Simulation summary

Compound & Symmetry & System & Method & Remark & Result \\
\hline
molecular H$_2$ at an interstitial site in a-InGaZnO$_4$ generated with a cooling rate of 270 K/ps & - & mean across sites adjacent to voids & DD-PBE0 & a learned potential made the glass; not checked against measurements & lowest single-hop barrier (charge 0, H2 moves to another place) 0.67 eV; lowest single-hop barrier (charge 0, from H2 to one H on metal and a hydroxyl) 0.50 eV \\
ruthenium monoaluminide (RuAl) & Pm$\bar{3}$m, No. 221 & V_Ru–V_Al complex & r2SCAN + transition-state theory with r2SCAN vibrations & this method missed its lab check on diffusion in compounds; its lowest form is 2 × Ru vacancy plus Ru on Al's site; a lower path may exist; uses lower magnetic states in which it wasn't relaxed; an unusually large prefactor, for which the harmonic approximation is untested & log10 of the defect's own diffusion coefficient in cm²/s at 300 °C -22.7 \\
Ru(0001) with 1.0 F per nm² on its terrace & - & etch step *RuF4 + *F → RuF5(g) (the Ru is an adatom, and takes F from the terrace), 1.01 nm² cell & r2SCAN+rVV10 & not checked against measurements; other bonds change too; the open-shell product is less sure & reaction energy (to the separated products) 5.22 eV; desorption energy of the gaseous product 5.24 eV; desorption energy of the gaseous product (from its lowest adsorbed form found) 4.84 eV \\
amorphous In-Ga-Zn-O (In:Ga:Zn = 4:2:3) & - & O atom (bonded to 3 In and 1 Zn; 3.04 Å from the defect) at an O vacancy holding one H (charge -1; as H on metal; the missing O was bonded to 2 In and 1 Ga; nearest metals Ga at 1.7 Å, In at 2.1 Å, Zn at 2.7 Å, In at 3.4 Å and Zn at 3.5 Å) & DFT (r2SCAN) & not checked against measurements; a learned potential made the glass; it may ionize in a larger cell; metals trap two of the electrons, and in HSE06 such forms are almost never as stable as charge +1; includes a lasting rearrangement of the glass; without the cell's charged background, about 0.2 eV higher per unit of positive charge; with the core hole its sign may differ & initial-state O 1s binding-energy shift (relative to its element's mean in the defect-free film) -0.25 eV; initial-state O 1s binding-energy shift (relative to the same atom without the defect) 0.05 eV \\